Simulation summary

CH_ads → C_ads + H_ads on Ir(111) (N precoverage = 3.9 nm⁻²), lateral cell area: 1.03 nm²; r2SCAN+rVV10//rev-vdW-DF2 (remark: not checked against measurements); reaction energy for separately adsorbed reactants and products 0.66 eV